Computed values

- amorphous InGaZnO4 of low density (5.53 g/cm³), Zn atom (bonded to 4 O; 3.89 Å from the defect) at interstitial H (charge -1; as H on metal; nearest metals Zn at 1.6 Å, Zn at 1.7 Å, In at 3.2 Å, In at 3.4 Å and Zn at 3.4 Å): r²SCAN (remark: such values missed their lab check; a learned potential made the glass; usually not the lowest form at this charge) ⁶⁷Zn quadrupolar coupling constant C_Q -27.0 MHz, asymmetry ηQ of the quadrupole coupling tensor 0.79